First-principles data

According to r2SCAN, Li2La2O2TeSe (P4mm, tetragonal) has a Te 5s orbital occupancy per atom of 1.7, an occupied Te 5s band centre relative to the VBM of -9.90 eV, a Te 5p orbital occupancy per atom of 5.0, an occupied Te 5p band centre relative to the VBM of -1.39 eV, a Se 4p orbital occupancy per atom of 5.1 and an occupied Se 4p band centre relative to the VBM of -1.77 eV.
According to r2SCAN, Mg3RuRh2Ga3 (P-62m, hexagonal) has a Ga 4p orbital occupancy per atom of 2.4 and a centre of gravity of the occupied Ga 4p states with respect to the Fermi energy of -3.37 eV.
At the r2SCAN level, MnSiB (P21/m, monoclinic) shows a Mn 3d orbital occupancy per atom of 6.0, a centre of gravity of the occupied Mn 3d states with respect to the Fermi energy of -2.28 eV, a Si 3p orbital occupancy per atom of 2.7, a centre of gravity of the occupied Si 3p states with respect to the Fermi energy of -5.32 eV, a B 2p orbital occupancy per atom of 2.6 and a centre of gravity of the occupied B 2p states with respect to the Fermi energy of -4.76 eV.
According to r²SCAN+rVV10, C16H18N2O9 (P1, triclinic) has a N 2p orbital occupancy per atom of 3.6 and an occupied N 2p band centre relative to the VBM of -6.52 eV.
According to r2SCAN, EuAl4S7 (Pmn21) has a Eu 5d orbital occupancy per atom of 1.0, a Eu 4f orbital occupancy per atom of 7.0, an occupied Eu 4f band centre relative to the VBM of -0.04 eV, an Al 3p orbital occupancy per atom of 1.6, a S 3p orbital occupancy per atom of 4.8 and an occupied S 3p band centre relative to the VBM of -4.17 eV.
According to r2SCAN, Y4ScMg3 (P4/mmm, tetragonal) has an Y 4d orbital occupancy per atom of 2.4, a centre of gravity of the occupied Y 4d states with respect to the Fermi energy of -1.00 eV, a Sc 3d orbital occupancy per atom of 1.7 and a centre of gravity of the occupied Sc 3d states with respect to the Fermi energy of -0.74 eV.
At the r2SCAN level, Ca3Au9Ga2 (Pnnm, orthorhombic) shows an Au 5d orbital occupancy per atom of 9.7, a centre of gravity of the occupied Au 5d states with respect to the Fermi energy of -4.67 eV, a Ga 4s orbital occupancy per atom of 1.4, a centre of gravity of the occupied Ga 4s states with respect to the Fermi energy of -6.85 eV, a Ga 4p orbital occupancy per atom of 2.8 and a centre of gravity of the occupied Ga 4p states with respect to the Fermi energy of -3.28 eV.
According to r²SCAN+U, LaMgCrSnO6 (Pc, monoclinic) has a Sn 5s orbital occupancy per atom of 0.6, an occupied Sn 5s band centre relative to the VBM of -7.43 eV, a Sn 5p orbital occupancy per atom of 0.9, an occupied Sn 5p band centre relative to the VBM of -4.80 eV, an O 2p orbital occupancy per atom of 5.0 and an occupied O 2p band centre relative to the VBM of -3.00 eV.